Computed values

We ran r²SCAN on orthorhombic SnAg3 and found that its distance from tin to the furthest atom in its first coordination sphere is 3.027 angstrom.
When the calcium manganese tungsten oxide CaMnWO6 in #149 is calculated with HSE, the total magnetic moment per atom is 0.33 μB/atom.
When Ga3N2P in #155 is calculated with rVV10, the calculated Eg is 1.30 eV.
We ran RS-DDH on Hg2Cs2Br2I3Cl in #6 (+1.6% uniaxial strain along [001], other dimensions held) (remark: doubtful: the cell may not be fully relaxed) and found that its calculated Eg is 4.05 eV.
When FeCo3 in P4/mmm (on the lattice of FeRu3) is calculated with PBEsol+DMFT, the maximum PM-phase persistent d-shell moment is 2.511 μB and the instantaneous d-shell moment (maximum over sites) is 2.760 μB.
When C6H4S4 in #14 is calculated with r2SCAN+rVV10, the calculated minimum direct energy gap is 1.427 eV.
When SnInAl2Cu2Sc2 in #65 is calculated with HSE, the density of electronic states g(E) within roughly 0.2 eV on either side of the Fermi level is 0.361 states/eV per atom, the G_Hill is 51.29 GPa, the E_Hill is 128.2 GPa, the ν (Hill average) is 0.250, the isotropic aggregate VP is 5.152 km s⁻¹ and the polycrystalline transverse sound velocity is 2.974 km s⁻¹.
When the lithium rhenium iodide Li2ReI6 in #162 is calculated with rVV10 (remark: not the ground state; without LO-TO splitting), the top zone-centre optical mode is 230 cm-1.
We ran HSE on the chromium molybdenum manganese silicide CrMo2Mn6Si3 in #12 and found that its heat of formation is 0.63 eV atom⁻¹.
We ran evGW@r2SCAN on Rb4CdAs2 in R-3m (on the lattice of K4CdAs2) and found that its calculated Eg is 1.90 eV.
We ran PBEsol+U+D3(BJ) on double perovskite cesium sodium indium chloride and found that its incompressibility is 26 GPa.
We ran r2SCAN0 on cubic perovskite strontium metasilicate (-1% biaxial strain in the (001) plane) and found that its calculated Eg is 6.45 eV.
When RbYIn2Br6 in R3 (-1.6% biaxial strain in the (10-10) plane) is calculated with GGA-PBEsol, the atomic volume is 37.7 A^3/atom.
We ran SevenNet-l3i5 (machine-learned potential) on the Ta-W compound Ta6W in #12 and found that its incompressibility is 204 GPa.
We ran rMS-RPBEl on the hafnium palladium arsenide Hf2PdAs4 in #115 (+1.5% shear strain between [110] and [001]) and found that its density of electronic states g(E) within roughly 0.2 eV on either side of the Fermi level is 0.336 states/eV per atom.
When CH3I in #14 is calculated with HSEsol, the calculated minimum direct energy gap is 4.382 eV and the orientationally averaged effective hole mass (harmonic average) is 1.692 m_e.